Simulation summary

PBE+D3 run on Ge₂SiN₄ in #9, under biaxial strain of -1.5% in the (001) plane (remark: doubtful) finished: hole mass (harmonic mean over directions) = 1.378 m_e
PBE run on Mn₂STe in #6 (remark: doubtful: the gap is so narrow that the bands may be inverted) finished: hole mass (harmonic mean over directions) = 0.523 m_e
PBE+D4 run on Cd5S3Se2 in R3m, +1.5% uniaxial strain along [0001] finished: hole mass (harmonic mean over directions) = 0.266 m_e, energy relative to the unstrained cell = 1.114 meV/atom, uniaxial stress, positive in tension = 0.924 GPa
PBE run on In₃Ga₂P₅ in #119, uniaxially strained by -1.2% along [100] finished: hole mass (harmonic mean over directions) = 0.143 m_e, energy relative to the unstrained cell = 1.115 meV/atom, uniaxial stress, positive in tension = -1.203 GPa
PBEsol run on Bi₂GaInS₆ in #187, uniaxially strained by +3% along [0001] finished: hole mass (harmonic mean over directions) = 0.632 m_e, energy relative to the unstrained cell = 3.437 meV/atom, uniaxial stress, positive in tension = 1.599 GPa
PBE run on W₃S₅Se, sheet, +1.5% uniaxial strain along the shortest lattice vector finished: hole mass (harmonic mean over directions) = 2.207 m_e
r2SCAN run on GeC2O6 in C222 (remark: doubtful) finished: hole mass (harmonic mean over directions) = 2.406 m_e
LDA run on TiSiN2O in Cm finished: hole mass (harmonic mean over directions) = 1.333 m_e
PBE+D3(BJ) run on NaHP₂O₆ in #155 (remark: doubtful) finished: hole mass (harmonic mean over directions) = 2.224 m_e
revTPSS run on Ba₂ScNbO₆ in #123 finished: hole mass (harmonic mean over directions) = 1.580 m_e
PBEsol run on HfGe₂TiO₈ in #12, under biaxial strain of +1% in the (010) plane finished: hole mass (harmonic mean over directions) = 1.848 m_e, energy relative to the unstrained cell = 2.264 meV/atom, mean in-plane stress, positive in tension = 3.733 GPa
PBE run on tetragonal BTO in #99 (remark: doubtful) finished: hole mass (harmonic mean over directions) = 1.237 m_e
PW91 run on GeSi₃ in #156 finished: hole mass (harmonic mean over directions) = 0.195 m_e
PBEsol run on BaZrO2Cl2 in P4mm, at 16 GPa (remark: doubtful) finished: hole mass (harmonic mean over directions) = 1.439 m_e
GFN1-xTB (tight binding) run on WMoS₄ in #12, under 6 GPa finished: hole mass (harmonic mean over directions) = 0.665 m_e
PBE run on Cd₈SSe₇ in #6, under +4.5% shear between [100] and [010] finished: hole mass (harmonic mean over directions) = 0.215 m_e
PBE run on cubic K2TeBr6 in Fm-3m finished: hole mass (harmonic mean over directions) = 1.733 m_e
LDA run on Cs₂FeGaS₄ in #5, under biaxial strain of -3% in the (001) plane (remark: doubtful) finished: hole mass (harmonic mean over directions) = 2.843 m_e
PBE run on InScZnO₄ in #160, under biaxial strain of -0.8% in the (11-20) plane finished: hole mass (harmonic mean over directions) = 1.946 m_e
rSCAN run on In₅GaN₆ in #146 finished: hole mass (harmonic mean over directions) = 0.140 m_e
PBEsol+D3 run on Ga₂AlSb₃ in #156 finished: hole mass (harmonic mean over directions) = 0.067 m_e, shear modulus (Hill average) = 31.12 GPa, Young's modulus (Hill average) = 78.53 GPa, elastic constant C11 = 102.1 GPa, elastic constant C12 = 34.34 GPa
PBEsol run on Ba₂ZrSnO₆ in #123 (remark: doubtful) finished: hole mass (harmonic mean over directions) = 1.334 m_e
rev-vdW-DF2 run on Ge₂SbAsTe₅ in #156 (remark: doubtful: the gap is so narrow that the bands may be inverted) finished: hole mass (harmonic mean over directions) = 0.039 m_e
LDA (VWN) run on cubic perovskite lead metastannate (remark: doubtful) finished: hole mass (harmonic mean over directions) = 1.355 m_e